{"formula": "Cl at the asymmetric 104° grain boundary (2 -3 5)/(-1 0 -1) in MnP-type NiSi", "case": "putative ground state, 3.16 solutes/nm²", "xc": "DFT-r2SCAN", "remark": "not checked against measurements; the solute changed the boundary's structure; a lower structure may exist", "average segregation energy per solute atom relative to the most stable site in bulk NiSi (negative if bound) [eV]": -5.07}